Calculated properties

| formula | space group | case | method | remark | result |
|---|---|---|---|---|---|
| aluminum nitride | - | uniaxial ε_[0001] = +2.4%, ε_⊥ = 0 | DFT-PBEsol | - | energy difference ΔE with respect to the unstrained lattice 6.555 meV per atom; axial stress under uniaxial loading (tensile positive) 8.526 GPa |
| Ti2N2O | Imm2 | lattice fixed to that of Ge2N2O | DFT-PBEsol | without LO-TO splitting | highest phonon wavenumber at q = 0 (without LO–TO splitting) 870 cm-1 |
| Al2SbI | P-6m2 | lattice fixed to that of Ga2SbI | DFT (LDA) | - | DOS near E_F (about ±0.2 eV) 0.480 states/eV per atom |
| ordered AlP0.5As0.5 | P3m1 | applied [1-100]–[0001] shear of +2.4% | DFT-PBE | - | hole eff. mass (directional harmonic avg.) 0.335 m_e |